Computed values

| formula | symmetry | theory | remark | enthalpy of mixing ΔH_mix from the P4/mmm end members Fe2Ni3Cu and Fe2Pt3Cu [meV per atom] |
|---|---|---|---|---|
| Fe4Ni3Pt3Cu2 | I4/mmm | r2SCAN | doubtful: it includes the strain energy of another functional's geometry | -17.72 |